| compound | symmetry | case | method | remark | result |
|---|---|---|---|---|---|
| tetragonal Pt3Zr5 | P-4m2, No. 115 | - | PBEsol | - | electronic density of states near the Fermi level (within about 0.2 eV) 0.749 states/eV per atom; shear modulus (VRH average) 62.28 GPa; E_Hill 165.7 GPa; c11 265.1 GPa; c12 102.3 GPa; c13 102.8 GPa |
| CuZrGe | I4/mmm | - | HSE06 | - | electronic density of states near the Fermi level (within about 0.2 eV) 0.230 states/eV per atom |
| Sr4Pt | P2/m | - | HSE06 | - | electronic density of states near the Fermi level (within about 0.2 eV) 0.605 states/eV per atom |
| PuCl3 | P63/m | +4.5% biaxial strain in the (0001) plane | WC | doubtful | electronic density of states near the Fermi level (within about 0.2 eV) 2.080 states/eV per atom; spin polarization P close to the Fermi level 100 % |
| cubic AuHfInIr | F-43m, No. 216 | - | r²SCAN | - | electronic density of states near the Fermi level (within about 0.2 eV) 0.513 states/eV per atom; avg. Fermi velocity vF 5.772 10⁵ m/s; direction-averaged Drude plasma frequency 5.124 eV; direction-averaged resistivity scaling figure of merit (ρ0λ) 11.85 10⁻¹⁶ Ω m² |
| tetragonal AgIn4LaMg | P4/mmm, No. 123 | - | r2SCAN+rVV10 | - | electronic density of states near the Fermi level (within about 0.2 eV) 0.412 states/eV per atom |
| ZrS2 | P63mc | on the lattice of VS2 | TM | - | electronic density of states near the Fermi level (within about 0.2 eV) 0.286 states/eV per atom |
| tetragonal HLiPd | P4/mmm, No. 123 | - | HSE06 | - | electronic density of states near the Fermi level (within about 0.2 eV) 0.118 states/eV per atom |
| hexagonal AuZn5 | P-62m, No. 189 | (0001) biaxial strain, ε = -0.5% | HSE06 | - | electronic density of states near the Fermi level (within about 0.2 eV) 0.149 states/eV per atom; total energy per atom referenced to zero strain 0.320 meV atom⁻¹; avg. in-plane stress (+ = tension) -0.593 GPa |
| tetragonal IrTi2 | I4/mcm, No. 140 | - | LDA | - | electronic density of states near the Fermi level (within about 0.2 eV) 1.308 states/eV per atom |
| tetragonal AgCu2Ti | I-4m2, No. 119 | - | PBEsol | - | electronic density of states near the Fermi level (within about 0.2 eV) 0.828 states/eV per atom; avg. Fermi velocity vF 2.794 10⁵ m/s; shear modulus (VRH average) 43.16 GPa; E_Hill 118.0 GPa; c11 171.8 GPa; c12 132.1 GPa |
| rhombohedral Sb2SrTl2 | R-3m, No. 166 | - | PBEsol | - | electronic density of states near the Fermi level (within about 0.2 eV) 0.151 states/eV per atom |
| Zr6N | P-31m | - | PBEsol | - | electronic density of states near the Fermi level (within about 0.2 eV) 0.916 states/eV per atom; shear modulus (VRH average) 50.44 GPa; E_Hill 132.0 GPa; c11 189.7 GPa; c12 80.74 GPa; c13 75.51 GPa |
| NbCoNiAl | F-43m | at 1.5 GPa | optB86b-vdW | - | electronic density of states near the Fermi level (within about 0.2 eV) 1.009 states/eV per atom; avg. Fermi velocity vF 2.102 10⁵ m/s; spin polarization P close to the Fermi level -21.76 %; largest local magnetic moment (spin contribution) 0.486 Bohr magnetons |
| L12 Pd3V | - | uniaxial strain ∥ [111]: +1.5% | r2SCAN+SOC | not the ground state | electronic density of states near the Fermi level (within about 0.2 eV) 1.093 states/eV per atom; largest local magnetic moment (spin contribution) 1.623 Bohr magnetons; max. abs. orbital moment on a single atom 0.024 Bohr magnetons |
| hexagonal zirconium monogermanide | P63/mmc, No. 194 | - | HISS+SOC | - | electronic density of states near the Fermi level (within about 0.2 eV) 0.264 states/eV per atom; avg. Fermi velocity vF 5.895 10⁵ m/s |